First-principles data

## ordered GeS$_{0.375}$Se$_{0.125}$Te$_{0.5}$ (R-3m)
r²SCAN+rVV10 results
remark: doubtful: it includes the strain energy of another functional's geometry
ΔE$_{f}$: -0.08 eV atom⁻¹

## NbNi2Al (P63/mmc)
WC results
ΔE$_{f}$: -0.48 eV atom⁻¹

## ScIn$_{2}$AuO$_{6}$ (P-1)
DFT-LDA results
remark: doubtful: it includes the strain energy of another functional's geometry
ΔE$_{f}$: -1.99 eV atom⁻¹

## HfTi$_{5}$C$_{3}$ (P31m)
SG4 results
ΔE$_{f}$: -0.65 eV atom⁻¹

## AlScN2 (C2/m)
r²SCAN results
ΔE$_{f}$: -1.67 eV atom⁻¹

## LiCuC2 (P4/mmm)
vdW-DF3-opt2 results
ΔE$_{f}$: 0.30 eV atom⁻¹

## MgBeHg$_{2}$S$_{4}$ (I-42m)
GGA-PBEsol results
ΔE$_{f}$: -0.70 eV atom⁻¹

## LaYO3 (P21/m)
MS1 results
remark: doubtful: it includes the strain energy of another functional's geometry
ΔE$_{f}$: -3.63 eV atom⁻¹

## Ba$_{3}$Zr$_{2}$PbO$_{9}$ (P-3m1)
r²SCAN results
ΔE$_{f}$: -3.04 eV atom⁻¹

## TiMoSi (P4/nmm)
PET-OMat-S (machine-learned potential) results
ΔE$_{f}$: -0.51 eV atom⁻¹

## MgHgS2 (P3m1)
r²SCAN results
ΔE$_{f}$: -0.91 eV atom⁻¹

## AgSn (P2/m)
PBEsol+D3(BJ) results
ΔE$_{f}$: 0.01 eV atom⁻¹